DFT results

ωB97X-D3(BJ) run on the transition state of the gas-phase protolysis SiH(CH3)2(N(CH3)2) + H2 → SiH2(CH3)(N(CH3)2) + CH4, singlet path finished: interatomic distance R(Si-C) of the cleaving bond = 2.18 angstrom, Mayer bond order of the scissile silicon–carbon bond = 0.58, breaking H-H bond distance = 1.10 angstrom, Mayer bond order for the hydrogen–hydrogen bond being cleaved = 0.35, r(Si–H) for the bond being formed = 1.75 angstrom, MBO of the forming Si–H bond = 0.41
ωB97X-D3(BJ) run on transition structure for formation of GaH2(CH3) and SiH3CH3 via gas-phase ligand exchange of GaH(CH3)2 with SiH4, singlet reaction channel finished: r(Si–C) for the bond being formed = 2.26 angstrom, MBO of the forming Si–C bond = 0.56
B3LYP-D4/C-PCM run on first transition state in the aqueous cleavage of the Si-C bond of Si(OSiH3)(OH)2-CH3 (a cluster model of a low-k organosilicate) by water (helped by ethylenediamine), 3 further explicit waters, etchant at 1 mol/L, associative path; at this point: Si-O forms and H transfer finished: Si–C distance to the leaving group = 1.868 angstrom, imaginary frequency magnitude = 669 cm-1, bond-forming Si–O distance = 2.066 angstrom, attack angle relative to the bond to the leaving group = 86 degrees
ωB97X-D3(BJ) run on transition state of the gas-phase reaction RuCp2 + Si(OH)(OSiH3)3 → RuCp(OH) + Si(OSiH3)3(cyclo[CHCHCHCHCH]), singlet path, step 1 of 2; second reactant: a molecular model of a lone silanol; surface modeled: silica (remark: another of the model's groups binds in the highest saddle, which may lie too low) finished: d(Si–C) for the bond formed by the reaction = 2.19 angstrom, silicon-carbon bond order from Mayer analysis for the bond that the reaction forms = 0.53
B3LYP-D4/C-PCM run on the intermediate in the aqueous cleavage of the Si-C bond of Si(OH)3-CH2Si(OH)3 (a cluster model of SiC or SiCO) by water, 3 further explicit waters, in pure water, associative path; at this point: adduct finished: Si–C distance to the leaving group = 1.901 angstrom
B3LYP-D4/C-PCM run on second intermediate in the aqueous cleavage of the Si-C bond of SiH-CH2 at a corner of the cage Si4(CH2)6, whose other corners bear H (a cluster model of SiC) by acid hydrolysis with H3O⁺, 3 further explicit waters, etchant at 1 mol/L, dissociative path; at this point: with the bond broken and nothing in its place finished: Si–C distance to the leaving group = 2.612 angstrom
ωB97X-D3(BJ) run on gas-phase proton-transfer reaction SiCl(CH3)2(OH) + H2O → SiCl(CH3)(OH)2 + CH4 finished: reacting Si-C bond length in reactant 1 = 1.85 angstrom, Mayer's bond order for the reacting silicon-carbon bond in the first-listed reactant = 1.16, Hirshfeld partial charge on the Si atom of the first reactant = 0.43 e, H–O bond length (reacting bond, second reactant) = 0.96 angstrom, Mayer bond order of the reacting H-O bond in the second reactant = 1.00
ωB97X-D3(BJ) run on reactant complex of the gas-phase reaction Hf(CH3)2Cp2 + Si(OH)(OSiH3)3 → Hf(CH3)2Cp(OH) + Si(OSiH3)3(cyclo[CHCHCHCHCH]), singlet; second reactant: a molecular model of a lone silanol; surface modeled: silica finished: d(Si–C) for the bond formed by the reaction = 3.83 angstrom, silicon-carbon bond order from Mayer analysis for the bond that the reaction forms = 0.00
B3LYP-D4/C-PCM run on the first intermediate in the aqueous cleavage of the Si-C bond of SiF3-C≡CH (a cluster model of a low-k film, as made or after a plasma) by OH⁻, 3 further explicit waters, etchant at 1 mol/L, associative path; at this point: adduct finished: Si–C distance to the leaving group = 1.851 angstrom, d(Si–O) of the new bond = 1.651 angstrom, entering group–reaction centre–leaving group bond angle = 122 degrees
B3LYP-D4/C-PCM run on intermediate in the aqueous cleavage of the Si-C bond of SiF3-CF3 (a cluster model of a low-k film, as made or after a plasma) by HF, 3 further explicit waters, etchant at 1 mol/L, associative path; at this point: adduct finished: Si–C distance to the leaving group = 1.970 angstrom
ωB97X-D3(BJ) run on the transition state of the gas-phase reaction Hf(CH3O)(MeCp)2(CH3) + SiH(NH2)3 → HfH(CH3O)(MeCp)(CH3) + Si(NH2)3(cyclo[C(CH3)CHCHCHCH]), singlet path; second reactant: a molecular model of a hydride on nitride; surface modeled: silicon nitride (remark: another of the model's groups binds in the highest saddle, which may lie too low) finished: r(Si–C) for the bond being formed = 2.23 angstrom, MBO of the forming Si–C bond = 0.56
ωB97X-D3(BJ) run on transition structure for formation of TiHCl3 and SiHCl2CH3 via gas-phase ligand exchange of Ti(CH3)Cl3 with SiH2Cl2, singlet reaction channel finished: r(Si–C) for the bond being formed = 2.14 angstrom, MBO of the forming Si–C bond = 0.61